Formula, System, Method, Remark, Result
amorphous In-Zn-O with In:Zn = 2:1, "O atom (bonded to 3 In; 3.31 Å from the defect) at interstitial H (charge +1; as a hydroxyl; nearest metals In at 2.6 Å, In at 2.7 Å, In at 2.7 Å, Zn at 2.8 Å and In at 2.9 Å)", LAK on r²SCAN geometries, such values missed their lab check; a learned potential made the glass; includes a lasting rearrangement of the glass, ¹⁷O C_Q 5.64 MHz
amorphous In-Ga-Zn oxide (In:Ga:Zn = 2:1:3), "O atom (neighbours Zn at 1.98 Å (which has 3 O), In at 2.09 Å (5 O), In at 2.18 Å (6 O), In at 2.18 Å (4 O); 2.59 Å from the defect) at an O vacancy holding one H (charge +1; as H on metal; the missing O was bonded to 2 In and 2 Zn; nearest metals Zn at 1.8 Å, In at 2.0 Å, In at 2.5 Å, Zn at 2.7 Å and In at 3.5 Å)", HSE06 on r²SCAN geometries, such values missed their lab check; a learned potential made the glass, ¹⁷O C_Q -1.71 MHz; quadrupole asymmetry parameter η 0.54
amorphous In-Ga oxide (In:Ga = 2:1), "O atom (bonded to 2 In and 1 Ga; 3.84 Å from the defect) at an O vacancy (charge 0; the missing O was bonded to 4 In; nearest metals In at 1.8 Å, In at 1.9 Å, In at 2.4 Å, In at 2.5 Å and Ga at 3.5 Å)", r²SCAN, such values missed their lab check; a learned potential made the glass, ¹⁷O C_Q 4.63 MHz; quadrupole asymmetry parameter η 0.54
amorphous Ga-Zn-O with Ga:Zn = 1:2, "O atom (bonded to 3 Ga; 2.05 Å from the defect) at an O vacancy with one H 2.8 Å away (charge -1; as H on metal; the missing O was bonded to 3 Ga; the metals nearest to the vacant site are Ga at 1.5 Å, Ga at 1.6 Å, Ga at 2.5 Å, Zn at 3.3 Å and Zn at 3.7 Å)", LAK on r²SCAN geometries, "such values missed their lab check; a learned potential made the glass; metals trap two of the electrons, and in HSE06 such forms are almost never as stable as charge +1", ¹⁷O C_Q 5.28 MHz